First-principles data

When rhombohedral SnSb$_3$ (R$\bar{3}$m, rhombohedral) is calculated with r²SCAN, the bulk modulus is 32 GPa. When hexagonal Sc$_3$GeN$_2$ (P6$_3$/mmc, hexagonal) is calculated with r²SCAN, the bulk modulus is 150 GPa. We ran r²SCAN on Na2Zn2O3 (P43212) and found that its bulk modulus is 87 GPa. We ran r²SCAN on orthorhombic BaHgS$_2$ (Pmc2$_1$, orthorhombic) and found that its bulk modulus is 39 GPa.